Computed values

C8H14O4 (P21/c) was studied in r²SCAN+rVV10, where its distance between the nearest carbon and hydrogen atoms equals 1.09 Å and its distance between the nearest carbon and oxygen atoms equals 1.21 Å. Within r²SCAN, Ca2AlSn (P21/m) is found to have a distance between the nearest aluminum and tin atoms of 2.76 Å and a distance between the nearest calcium and aluminum atoms of 3.28 Å.